VRuRhZn [F-43m], (110) surface, 4.2 Å film | r²SCAN+SOC | surface energy: 2.28 J/m²
thallium chloroplatinate [Fm-3m, cubic], Fe replacing Pt (Fe_Pt), 1 in every 4 substituted | HSE06 | calculated widest gap near the Fermi level: 2.356 eV | calculated gap between filled and empty levels: 0.000 eV | net spin moment of the cell: 4 μB | largest spin moment on one atom: 3.867 μB
Ga2In2MgBa [P-3m1, trigonal] | optB86b-vdW | calculated band gap: 0.00 eV
Cu2MgSiS4 [Pmn21, orthorhombic], Rh replacing Cu (Rh_Cu), 1 in every 8 substituted | HISS | calculated gap between filled and empty levels: 2.833 eV | net spin moment of the cell: 2 μB | largest spin moment on one atom: 1.467 μB